Calculated properties

[r²SCAN+rVV10 with HSE06 band edges] NiSi2(111)–1L-SnO interface (remark: this method failed a lab check: a barrier's change between two contacts, against spectra): electron barrier height = 1.643 eV, hole barrier height = 2.346 eV
[r²SCAN+rVV10] Ta3B2(100)/BaNiF6(11-20) (remark: this method failed a lab check: work of separation): W_sep = 4.42 J/m2